According to optB88-vdW on rev-vdW-DF2 geometries, an ordered monolayer of the thiol C12H26S (R-SH → RS* + ½ H2, R = dodecyl) on bare Ni(111) (4.81 molecules per nm², 1 per cell) (remark: not checked against measurements; uncertain by about 0.2 μB) has a change in the ferromagnetic slab's spin moment on coating of -0.4 μB per molecule. At the r²SCAN+rVV10 on rev-vdW-DF2 geometries level, an ordered monolayer of the carboxylic acid C13H23F3O2 (R-COOH → RCOO* + ½ H2, R = 12,12,12-trifluorododecyl) on clean cobalt (0001) surface (3.17 molecules/nm², 1 per cell) (remark: not checked against measurements; uncertain by about 0.2 μB) shows a change in the ferromagnetic slab's spin moment on coating of 0.4 μB per molecule.